trigonal GeSiCSn [P3m1, no. 156] by RPBE => density of states within about 0.2 eV of the Fermi energy 0.054 states/eV per atom
(001)-oriented C11b WSi2 surface, film thickness 3.9 Å by PBE => density of states within about 0.2 eV of the Fermi energy 1.063 states/eV per atom
(110)-oriented cubic Al2RhOs surface [Fm-3m, no. 225], film thickness 4.2 Å by PBEsol => density of states within about 0.2 eV of the Fermi energy 1.173 states/eV per atom
PdCo2, (001) thin film, roughly 12 Å in thickness, a {110} face of the cubic parent, outermost cobalt substituted with manganese by PBEsol => density of states within about 0.2 eV of the Fermi energy 0.909 states/eV per atom, electron spin polarization in an energy window around E_F -68.06 %, largest atomic spin magnetic moment 3.827 μB
(110)-oriented L10 ZnNi surface, film thickness 11.5 Å by LDA (remark: doubtful) => density of states within about 0.2 eV of the Fermi energy 0.358 states/eV per atom
MoWTa, (100) thin film, thickness ≈ 8 Å, indices referred to the ordered cell, Nb substituted for the outermost Mo by PBEsol => density of states within about 0.2 eV of the Fermi energy 1.100 states/eV per atom
monoclinic CrCuBr4 [P2/m, no. 10], isolated sheet, 2-layer-thick film by vdW-DF2 => density of states within about 0.2 eV of the Fermi energy 0.649 states/eV per atom, electron spin polarization in an energy window around E_F 90.25 %, largest atomic spin magnetic moment 3.341 μB
(0001)-oriented trigonal Co2Fe surface [P-3m1, no. 164], film thickness 12.3 Å by optB88-vdW => density of states within about 0.2 eV of the Fermi energy 1.318 states/eV per atom, electron spin polarization in an energy window around E_F -70.92 %, largest atomic spin magnetic moment 2.473 μB
(001)-oriented monoclinic ZnHg2Be surface [P2_1, no. 4], film thickness 12.6 Å by PBEsol => density of states within about 0.2 eV of the Fermi energy 0.325 states/eV per atom
Sn2TeS2Se [Cm] by vdW-DF-cx (remark: doubtful) => density of states within about 0.2 eV of the Fermi energy 0.130 states/eV per atom
NiAl [P213], (001) surface, 11.6 Å film by PW91 => density of states within about 0.2 eV of the Fermi energy 0.340 states/eV per atom
(100)-oriented tetragonal VTiO4 surface [I-4m2, no. 119], film thickness 5.7 Å by PBE => density of states within about 0.2 eV of the Fermi energy 0.231 states/eV per atom, electron spin polarization in an energy window around E_F 67.68 %, largest atomic spin magnetic moment 0.668 μB
Ti, (10-10) film, about 10 Å thick, with Ta for the outermost Ti by PBEsol => density of states within about 0.2 eV of the Fermi energy 1.577 states/eV per atom
(110)-oriented monoclinic Ga2NAs surface [C2/m, no. 12], film thickness 6.8 Å by PBEsol => density of states within about 0.2 eV of the Fermi energy 0.464 states/eV per atom
(100)-oriented monoclinic NbTi5N6 surface [C2/m, no. 12], film thickness 19.1 Å by PBEsol => density of states within about 0.2 eV of the Fermi energy 0.431 states/eV per atom
KMnFeAs2 [Cmme], (110) surface, 9.7 Å film by LDA => density of states within about 0.2 eV of the Fermi energy 0.743 states/eV per atom, electron spin polarization in an energy window around E_F -43.13 %, largest atomic spin magnetic moment 2.796 μB